Calculated properties

PBEsol run on CoTeS [No. 31] finished: formation energy = -0.32 eV atom⁻¹
RPA@r²SCAN run on Sr2VO3 [P-3m1] (remark: not the ground state) finished: formation energy = -2.58 eV atom⁻¹
vdW-DF2 run on Pd3Cu2Sb [No. 65] (remark: doubtful: it includes the strain energy of another functional's geometry) finished: formation energy = 0.03 eV atom⁻¹
r2SCAN run on Cu5Pt5InPb [Pmmm], 1 + 1 superlattice finished: formation energy = -0.19 eV atom⁻¹
PET-OMat-S (machine-learned potential) run on Mo2IrPt5 [No. 38] finished: formation energy = -0.23 eV atom⁻¹
MS2 run on ZnCd5SeSTe4 [No. 156], 1/1 SL (remark: doubtful: it includes the strain energy of another functional's geometry) finished: formation energy = -0.44 eV atom⁻¹
MS2 run on Pd2B [No. 58] (remark: doubtful: it includes the strain energy of another functional's geometry) finished: formation energy = -0.19 eV atom⁻¹
LDA run on Pt2CuIn [I4/mmm] (remark: doubtful: it includes the strain energy of another functional's geometry) finished: formation energy = -0.36 eV atom⁻¹